[HSE06@PBE] In₄Se₃S in No. 156: calculated minimum vertical band gap = 0.998 eV